TM gives MgZn2Cd4O7 (Imm2) (remark: doubtful: it includes the strain energy of another functional's geometry) an energy of mixing from MgZn6O7 and MgCd6O7 in the Imm2 structure of 6.091 meV/atom.